CaBiS2F [P4/nmm] by r2SCAN+rVV10 and r2SCAN -> frequency of the strongest IR mode 72 cm⁻¹, maximum IR mode intensity 3004 km/mol, total integrated IR intensity 4816 km/mol, highest LO frequency of the IR-active modes 426 cm⁻¹
SrTeO4 [Pbcn] by r2SCAN -> frequency of the strongest IR mode 348 cm⁻¹, maximum IR mode intensity 411 km/mol, total integrated IR intensity 3259 km/mol, highest LO frequency of the IR-active modes 792 cm⁻¹
K2PtC6N6 [P-31m, no. 162] by r2SCAN -> frequency of the strongest IR mode 2245 cm⁻¹, maximum IR mode intensity 211 km/mol, total integrated IR intensity 1057 km/mol, highest LO frequency of the IR-active modes 2247 cm⁻¹
InGeTe3 [R-3, no. 148] by r2SCAN+rVV10 and r2SCAN -> frequency of the strongest IR mode 110 cm⁻¹, maximum IR mode intensity 359 km/mol, total integrated IR intensity 772 km/mol, highest LO frequency of the IR-active modes 240 cm⁻¹
α-LiBO2 by r2SCAN -> frequency of the strongest IR mode 1143 cm⁻¹, maximum IR mode intensity 1029 km/mol, total integrated IR intensity 3067 km/mol, highest LO frequency of the IR-active modes 1604 cm⁻¹
ThP2S6 [P42/m, no. 84] by r2SCAN+rVV10 and r2SCAN -> frequency of the strongest IR mode 603 cm⁻¹, maximum IR mode intensity 917 km/mol, total integrated IR intensity 2822 km/mol, highest LO frequency of the IR-active modes 633 cm⁻¹
InLaTeO6 [P312, no. 149] by r2SCAN -> frequency of the strongest IR mode 492 cm⁻¹, maximum IR mode intensity 1884 km/mol, total integrated IR intensity 6789 km/mol, highest LO frequency of the IR-active modes 706 cm⁻¹
RbPrS2 [R-3m] by r2SCAN+rVV10 and r2SCAN -> frequency of the strongest IR mode 168 cm⁻¹, maximum IR mode intensity 1236 km/mol, total integrated IR intensity 1522 km/mol, highest LO frequency of the IR-active modes 286 cm⁻¹
Ta2Sr2O7 [C2/m, no. 12] by r2SCAN -> frequency of the strongest IR mode 726 cm⁻¹, maximum IR mode intensity 2236 km/mol, total integrated IR intensity 9245 km/mol, highest LO frequency of the IR-active modes 918 cm⁻¹
AgBiTeSe [P63mc] by r2SCAN+rVV10 and r2SCAN -> frequency of the strongest IR mode 83 cm⁻¹, maximum IR mode intensity 990 km/mol, total integrated IR intensity 1489 km/mol, highest LO frequency of the IR-active modes 189 cm⁻¹
Li3AlB2O6 [P-1, no. 2] by r2SCAN -> frequency of the strongest IR mode 1367 cm⁻¹, maximum IR mode intensity 1434 km/mol, total integrated IR intensity 8105 km/mol, highest LO frequency of the IR-active modes 1491 cm⁻¹
Pd4Ti3Sb4 [I-42m, no. 121] by r2SCAN -> frequency of the strongest IR mode 229 cm⁻¹, maximum IR mode intensity 1341 km/mol, total integrated IR intensity 2559 km/mol, highest LO frequency of the IR-active modes 253 cm⁻¹